Relaxed structures from a DFT study of Sn on W's site at the 1/2⟨111⟩ edge dislocation in W (Im-3m)

They can include metastable forms and reference structures, such as a clean host or a free molecule. Learned potentials proposed many of the starting structures, and made any amorphous part.

The defect in the dipole's cell (SnW608), relaxed in PBEsol with the first 428 atoms held:
609
Lattice="39.8148 0 0 0.4843 31.2347 -2.5757 0 0 7.7272" pbc="T T T"
W 0.711 15.689 -1.291
W 3.355 15.82 -1.294
W 6.01 15.929 -1.294
W 14.012 15.882 -1.284
W 8.679 15.984 -1.291
W 11.351 15.967 -1.287
W 27.293 19.743 -1.307
W 29.903 19.706 -1.28
W 32.508 19.807 -1.268
W 24.691 19.888 -1.308
W 22.074 20.048 -1.298
W 35.114 19.969 -1.275
W 37.748 20.111 -1.284
W 0.592 20.234 -1.29
W 19.429 20.182 -1.291
W 3.272 20.339 -1.292
W 16.762 20.297 -1.286
W 5.967 20.417 -1.292
W 11.377 20.444 -1.288
W 14.076 20.389 -1.286
W 8.672 20.455 -1.29
W 28.317 24.322 -1.302
W 25.301 24.433 -1.316
W 34.634 24.493 -1.264
W 22.467 24.559 -1.307
W 37.432 24.606 -1.277
W 0.388 24.712 -1.285
W 19.688 24.675 -1.297
W 3.152 24.807 -1.289
W 16.925 24.777 -1.291
W 5.909 24.88 -1.291
W 8.663 24.918 -1.29
W 11.415 24.911 -1.289
W 14.168 24.861 -1.289
W 28.538 28.661 -1.29
W 31.413 28.692 -1.287
W 25.661 28.755 -1.287
W 34.294 28.822 -1.287
W 22.781 28.905 -1.29
W 19.92 29.047 -1.291
W 37.164 28.962 -1.287
W 40.011 29.091 -1.287
W 3.028 29.21 -1.289
W 17.08 29.177 -1.29
W 5.849 29.31 -1.29
W 14.257 29.289 -1.29
W 8.653 29.368 -1.291
W 11.45 29.361 -1.29
W 31.744 24.36 -1.244
W 5.374 9.097 -0.057
W 7.901 9.272 -0.063
W 26.541 22.045 -0.076
W 0.574 0.068 -0.001
W 17.627 0.074 -0.002
W 3.426 0.197 -0.001
W 14.772 0.211 -0.003
W 6.273 0.311 -0.003
W 11.928 0.324 0
W 9.102 0.365 -0.002
W 34.573 4.195 0
W 37.372 4.295 -0.003
W 0.37 4.408 -0.006
W 3.21 4.536 -0.01
W 6.105 4.687 -0.01
W 12.079 4.715 -0.001
W 9.093 4.819 0
W 37.193 8.722 -0.002
W 39.901 8.827 -0.008
W 2.76 8.949 -0.023
W 10.375 9.293 0.041
W 37.052 13.234 0.002
W 39.701 13.363 0
W 2.523 13.502 -0.004
W 5.157 13.643 -0.005
W 7.801 13.742 -0.004
W 13.098 13.666 0.002
W 10.452 13.753 0
W 31.679 17.526 0.002
W 34.318 17.644 0.003
W 36.952 17.787 0.001
W 18.472 17.949 0.001
W 39.592 17.923 -0.003
W 2.43 18.047 -0.005
W 5.097 18.148 -0.005
W 15.82 18.071 0.002
W 7.779 18.21 -0.003
W 10.468 18.217 0
W 13.151 18.166 0.002
W 29.042 21.943 -0.008
W 23.981 22.227 -0.038
W 34.084 22.199 0.041
W 36.724 22.337 0.015
W 21.334 22.366 -0.014
W 18.644 22.481 -0.005
W 39.41 22.452 0.003
W 2.308 22.552 -0.002
W 5.031 22.632 -0.004
W 15.933 22.578 -0.001
W 7.758 22.681 -0.003
W 10.486 22.687 -0.001
W 13.212 22.651 0
W 27.516 26.477 0.012
W 30.499 26.459 -0.01
W 24.566 26.638 -0.007
W 33.462 26.607 0.008
W 21.699 26.785 -0.009
W 36.336 26.751 0.008
W 18.875 26.91 -0.005
W 39.164 26.873 0.003
W 2.158 26.983 0
W 16.072 27.02 -0.002
W 4.952 27.076 -0.002
W 7.733 27.134 -0.003
W 10.508 27.145 -0.002
W 13.285 27.104 -0.001
W 33.269 30.965 0
W 36.119 31.087 -0.002
W 38.972 31.217 -0.001
W 12.895 9.13 0.063
W 31.534 22.019 0.076
W 7.845 6.914 1.249
W 33.685 1.962 1.288
W 36.509 2.071 1.286
W 39.346 2.193 1.285
W 2.385 2.325 1.284
W 13.895 2.44 1.286
W 5.261 2.468 1.286
W 8.141 2.579 1.282
W 11.014 2.568 1.288
W 36.365 6.465 1.286
W 39.13 6.564 1.281
W 2.091 6.674 1.271
W 4.908 6.789 1.259
W 11.331 6.902 1.325
W 36.219 10.936 1.29
W 38.894 11.047 1.287
W 1.731 11.175 1.279
W 4.355 11.326 1.27
W 6.958 11.479 1.267
W 9.565 11.543 1.288
W 12.173 11.461 1.306
W 33.473 15.345 1.292
W 36.124 15.464 1.291
W 38.766 15.598 1.287
W 1.592 15.734 1.284
W 14.896 15.844 1.292
W 4.239 15.86 1.281
W 12.24 15.945 1.29
W 6.899 15.955 1.283
W 9.57 15.986 1.287
W 28.16 19.714 1.275
W 30.771 19.728 1.302
W 25.556 19.831 1.266
W 33.374 19.86 1.307
W 22.949 19.998 1.275
W 35.988 20.02 1.298
W 20.313 20.139 1.283
W 38.631 20.154 1.289
W 1.483 20.271 1.284
W 17.653 20.261 1.288
W 4.169 20.369 1.283
W 6.868 20.435 1.285
W 12.278 20.431 1.289
W 14.973 20.361 1.29
W 9.574 20.457 1.287
W 29.625 24.324 1.299
W 26.275 24.381 1.25
W 32.724 24.407 1.321
W 23.402 24.52 1.266
W 35.573 24.531 1.308
W 20.612 24.637 1.277
W 38.357 24.643 1.295
W 1.309 24.746 1.289
W 17.845 24.745 1.283
W 4.072 24.835 1.286
W 15.086 24.836 1.286
W 6.828 24.898 1.285
W 9.58 24.921 1.286
W 12.332 24.899 1.287
W 26.622 28.713 1.289
W 29.496 28.659 1.29
W 32.372 28.73 1.287
W 23.739 28.855 1.287
W 35.253 28.87 1.289
W 20.871 29.001 1.285
W 38.115 29.006 1.289
W 1.141 29.131 1.288
W 18.025 29.135 1.285
W 3.97 29.246 1.286
W 6.786 29.336 1.285
W 12.383 29.343 1.285
W 15.196 29.255 1.286
W 9.586 29.374 1.285
W 3.644 8.994 2.544
W 6.228 9.16 2.504
W 8.746 9.3 2.54
W 27.375 21.99 2.507
W 24.843 22.174 2.525
W 1.525 0.112 2.575
W 4.377 0.238 2.574
W 15.724 0.166 2.573
W 7.218 0.338 2.571
W 12.874 0.291 2.574
W 10.042 0.362 2.574
W 35.505 4.226 2.575
W 38.308 4.331 2.572
W 1.313 4.449 2.568
W 4.167 4.583 2.566
W 7.089 4.737 2.574
W 13.058 4.661 2.581
W 10.076 4.81 2.566
W 38.098 8.755 2.572
W 0.982 8.865 2.564
W 11.222 9.255 2.642
W 35.28 13.158 2.579
W 37.936 13.276 2.577
W 0.766 13.408 2.574
W 3.401 13.55 2.571
W 13.976 13.623 2.578
W 6.037 13.683 2.571
W 11.336 13.732 2.577
W 8.685 13.758 2.573
W 32.56 17.559 2.578
W 35.196 17.692 2.578
W 37.831 17.834 2.575
W 0.66 17.966 2.572
W 16.705 18.033 2.577
W 3.317 18.084 2.57
W 14.043 18.138 2.578
W 5.99 18.174 2.571
W 8.675 18.219 2.573
W 11.364 18.205 2.576
W 29.852 21.943 2.608
W 32.369 22.081 2.645
W 34.953 22.248 2.605
W 22.222 22.323 2.556
W 19.544 22.444 2.569
W 37.614 22.377 2.585
W 0.498 22.487 2.577
W 16.838 22.548 2.574
W 3.215 22.581 2.572
W 14.12 22.63 2.576
W 5.939 22.653 2.572
W 8.667 22.688 2.573
W 11.395 22.68 2.575
W 28.518 26.434 2.583
W 31.505 26.505 2.575
W 25.536 26.583 2.568
W 22.649 26.739 2.566
W 34.427 26.659 2.583
W 37.282 26.793 2.581
W 19.814 26.871 2.57
W 40.102 26.911 2.577
W 3.09 27.016 2.574
W 17.005 26.986 2.572
W 5.88 27.1 2.573
W 8.658 27.144 2.573
W 11.433 27.137 2.574
W 14.212 27.08 2.574
W 31.377 30.904 2.578
W 34.218 31.004 2.575
W 37.07 31.13 2.574
W 3.022 6.712 3.841
W 5.87 6.835 3.829
W 5.223 11.382 3.842
W 7.826 11.514 3.846
W 26.424 19.783 3.842
W 23.821 19.945 3.847
W 27.263 24.342 3.824
W 24.346 24.479 3.839
W 21.538 24.598 3.849
W 34.625 1.996 3.863
W 37.454 2.111 3.861
W 0.48 2.236 3.86
W 3.342 2.372 3.86
W 14.856 2.39 3.862
W 6.223 2.512 3.862
W 11.973 2.532 3.86
W 9.099 2.584 3.859
W 37.286 6.497 3.86
W 0.238 6.599 3.854
W 8.96 6.919 3.85
W 12.319 6.864 3.899
W 37.113 10.971 3.865
W 39.78 11.088 3.86
W 2.609 11.222 3.852
W 13.041 11.413 3.883
W 10.437 11.53 3.874
W 34.358 15.382 3.868
W 37.005 15.508 3.865
W 39.646 15.643 3.862
W 2.473 15.778 3.858
W 15.778 15.802 3.867
W 5.124 15.897 3.857
W 13.127 15.916 3.867
W 7.788 15.974 3.86
W 10.46 15.981 3.864
W 29.031 19.7 3.86
W 31.639 19.763 3.882
W 34.242 19.916 3.879
W 21.195 20.095 3.856
W 36.866 20.067 3.87
W 18.542 20.222 3.863
W 39.518 20.195 3.863
W 2.377 20.306 3.859
W 15.868 20.331 3.865
W 5.068 20.395 3.859
W 7.77 20.447 3.861
W 13.178 20.412 3.865
W 10.476 20.453 3.863
W 30.748 24.329 3.899
W 33.686 24.453 3.89
W 36.505 24.568 3.879
W 18.767 24.71 3.857
W 39.28 24.678 3.868
W 2.231 24.778 3.863
W 16.005 24.808 3.861
W 4.99 24.859 3.861
W 7.746 24.911 3.861
W 10.498 24.919 3.862
W 13.25 24.882 3.862
W 27.58 28.676 3.862
W 30.454 28.664 3.868
W 24.7 28.804 3.863
W 33.333 28.774 3.864
W 36.209 28.917 3.865
W 21.824 28.954 3.861
W 39.063 29.049 3.864
W 18.971 29.092 3.86
W 2.086 29.171 3.863
W 16.137 29.217 3.861
W 4.91 29.28 3.861
W 13.319 29.319 3.861
W 7.72 29.356 3.861
W 10.518 29.371 3.861
W 16.676 0.12 5.149
W 5.325 0.277 5.149
W 13.822 0.253 5.149
W 8.161 0.356 5.148
W 36.438 4.259 5.149
W 39.246 4.369 5.146
W 2.259 4.491 5.142
W 5.133 4.634 5.141
W 11.078 4.768 5.137
W 39.001 8.79 5.146
W 1.873 8.905 5.135
W 4.513 9.043 5.108
W 7.064 9.223 5.073
W 1.645 13.455 5.149
W 4.278 13.598 5.146
W 6.918 13.717 5.147
W 38.711 17.879 5.149
W 1.544 18.008 5.147
W 4.206 18.118 5.146
W 6.884 18.195 5.147
W 28.222 21.951 5.107
W 25.703 22.115 5.086
W 23.107 22.277 5.124
W 20.442 22.406 5.141
W 17.742 22.515 5.148
W 4.122 22.608 5.147
W 6.848 22.669 5.148
W 29.501 26.424 5.149
W 23.604 26.691 5.143
W 20.755 26.829 5.144
W 17.939 26.949 5.147
W 6.806 27.119 5.148
W 9.583 27.148 5.149
W 15.141 27.052 5.149
W 39.438 0.025 5.15
W 2.475 0.155 5.151
W 10.984 0.347 5.151
W 14.028 4.606 5.156
W 8.095 4.783 5.159
W 36.287 8.69 5.151
W 12.057 9.2 5.225
W 9.556 9.3 5.156
W 36.167 13.195 5.154
W 38.819 13.319 5.152
W 12.218 13.703 5.154
W 9.568 13.762 5.15
W 33.439 17.599 5.154
W 36.074 17.739 5.153
W 17.589 17.992 5.153
W 14.932 18.106 5.154
W 9.572 18.221 5.15
W 12.259 18.189 5.153
W 30.696 21.97 5.212
W 33.223 22.145 5.207
W 35.836 22.293 5.172
W 38.511 22.415 5.157
W 1.403 22.52 5.151
W 15.027 22.606 5.151
W 9.577 22.69 5.15
W 12.304 22.668 5.151
W 26.515 26.529 5.15
W 32.489 26.555 5.159
W 35.384 26.706 5.16
W 38.225 26.834 5.155
W 1.223 26.947 5.152
W 4.022 27.047 5.15
W 12.358 27.123 5.15
W 32.322 30.931 5.152
W 35.168 31.045 5.15
W 38.021 31.173 5.15
W 35.567 2.032 6.438
W 38.399 2.151 6.436
W 1.431 2.28 6.436
W 4.301 2.42 6.437
W 12.933 2.49 6.436
W 7.182 2.55 6.436
W 10.057 2.582 6.439
W 35.444 6.435 6.438
W 38.208 6.53 6.435
W 1.163 6.636 6.426
W 3.961 6.749 6.413
W 6.849 6.882 6.393
W 35.324 10.903 6.442
W 38.005 11.008 6.439
W 0.849 11.131 6.433
W 3.483 11.273 6.424
W 6.089 11.435 6.417
W 8.694 11.537 6.429
W 35.241 15.422 6.443
W 37.886 15.553 6.44
W 13.293 6.811 6.466
W 10.273 6.922 6.451
W 11.304 11.501 6.455
W 19.297 15.623 -1.288
W 16.658 15.759 -1.285
W 23.543 8.639 -0.053
W 26.241 4.111 -0.003
W 29.015 4.092 0
W 31.791 4.122 0.001
W 23.449 4.181 -0.003
W 20.661 4.297 0.004
W 17.837 4.413 0.004
W 14.991 4.553 0.006
W 26.29 8.575 0.014
W 29.028 8.553 -0.004
W 31.75 8.574 0.005
W 34.476 8.634 0.001
W 20.849 8.729 -0.013
W 18.151 8.839 0.007
W 15.488 8.967 0.024
W 29.026 13.024 0
W 31.714 13.049 0.002
W 23.659 13.148 -0.009
W 26.341 13.063 -0.007
W 34.391 13.125 0.003
W 21.01 13.249 -0.003
W 18.362 13.386 -0.002
W 15.731 13.528 0.002
W 26.38 17.542 -0.005
W 29.03 17.484 -0.001
W 23.743 17.67 -0.005
W 21.111 17.814 -0.002
W 27.612 30.894 -0.002
W 30.435 30.886 0.002
W 24.773 30.989 0.001
W 21.918 31.122 0.002
W 25.277 1.922 1.288
W 28.078 1.87 1.287
W 30.877 1.886 1.287
W 22.456 2.022 1.29
W 19.62 2.151 1.291
W 16.769 2.289 1.288
W 25.371 6.306 1.26
W 28.11 6.319 1.286
W 30.854 6.332 1.29
W 22.595 6.441 1.292
W 33.608 6.382 1.288
W 19.819 6.527 1.288
W 17.056 6.647 1.301
W 14.246 6.764 1.31
W 28.129 10.794 1.284
W 30.829 10.796 1.29
W 33.531 10.849 1.29
W 22.729 10.911 1.285
W 25.436 10.884 1.256
W 20.046 11.03 1.282
W 17.399 11.148 1.293
W 14.773 11.301 1.301
W 25.47 15.331 1.281
W 28.136 15.263 1.283
W 30.809 15.27 1.288
W 22.817 15.446 1.282
W 20.175 15.578 1.287
W 17.538 15.714 1.29
W 18.58 0.027 2.574
W 24.384 4.148 2.576
W 27.171 4.096 2.579
W 29.94 4.097 2.577
W 32.717 4.142 2.577
W 21.584 4.251 2.574
W 18.78 4.372 2.579
W 15.945 4.505 2.582
Sn 24.479 8.609 2.575
W 27.269 8.562 2.581
W 29.938 8.555 2.58
W 32.665 8.59 2.577
W 21.693 8.699 2.569
W 35.381 8.661 2.577
W 19.042 8.799 2.577
W 16.367 8.921 2.594
W 13.753 9.071 2.624
W 27.237 13.047 2.576
W 29.922 13.025 2.577
W 24.553 13.12 2.57
W 32.607 13.069 2.578
W 21.885 13.223 2.569
W 19.241 13.341 2.573
W 16.607 13.479 2.576
W 27.261 17.512 2.571
W 29.912 17.485 2.576
W 24.62 17.622 2.571
W 21.988 17.766 2.573
W 19.353 17.905 2.576
W 25.72 30.949 2.575
W 28.554 30.88 2.576
W 22.87 31.075 2.578
W 20.013 31.214 2.575
W 26.214 1.895 3.864
W 29.013 1.867 3.863
W 31.811 1.906 3.864
W 23.399 1.986 3.865
W 20.57 2.108 3.867
W 17.723 2.242 3.865
W 26.263 6.346 3.862
W 29.027 6.315 3.869
W 31.771 6.346 3.864
W 23.488 6.354 3.894
W 34.527 6.406 3.864
W 20.74 6.495 3.869
W 17.981 6.606 3.872
W 15.19 6.724 3.884
W 26.313 10.807 3.857
W 29.03 10.793 3.867
W 31.73 10.807 3.864
W 23.604 10.936 3.884
W 34.429 10.875 3.867
W 20.934 10.989 3.863
W 18.28 11.105 3.865
W 15.646 11.247 3.875
W 26.358 15.303 3.858
W 29.029 15.259 3.861
W 31.699 15.289 3.866
W 23.7 15.404 3.858
W 21.057 15.531 3.862
W 18.418 15.669 3.865
W 22.666 8.666 5.134
W 28.124 13.024 5.148
W 22.774 13.181 5.148
W 20.122 13.297 5.148
W 28.145 17.492 5.149
W 25.499 17.581 5.146
W 22.865 17.717 5.148
W 26.667 30.917 5.149
W 25.317 4.129 5.156
W 28.085 4.099 5.151
W 30.866 4.106 5.154
W 22.519 4.215 5.156
W 33.644 4.166 5.152
W 19.718 4.331 5.154
W 16.894 4.458 5.158
W 25.412 8.59 5.202
W 28.117 8.555 5.165
W 30.842 8.562 5.153
W 33.567 8.611 5.154
W 19.944 8.764 5.158
W 17.261 8.878 5.16
W 14.614 9.017 5.189
W 30.819 13.035 5.153
W 25.45 13.088 5.151
W 33.5 13.094 5.154
W 17.484 13.432 5.151
W 14.853 13.577 5.154
W 30.797 17.501 5.153
W 20.231 17.862 5.15
W 29.496 30.874 5.152
W 23.823 31.03 5.154
W 20.966 31.168 5.152
W 27.149 1.875 6.437
W 29.944 1.873 6.439
W 32.748 1.931 6.44
W 24.338 1.954 6.44
W 21.51 2.06 6.443
W 18.674 2.196 6.442
W 15.812 2.338 6.439
W 27.193 6.324 6.438
W 29.937 6.323 6.44
W 24.429 6.37 6.441
W 32.688 6.362 6.441
W 21.66 6.46 6.443
W 18.904 6.568 6.446
W 27.228 10.806 6.436
W 29.928 10.79 6.439
W 32.63 10.826 6.442
W 24.52 10.867 6.435
W 21.825 10.955 6.436
W 19.164 11.063 6.439
W 16.521 11.196 6.447
W 27.249 15.283 6.433
W 29.919 15.26 6.438
W 32.587 15.315 6.443
W 24.585 15.363 6.433
W 21.935 15.491 6.436
W 16.127 6.685 6.456
W 13.905 11.357 6.457
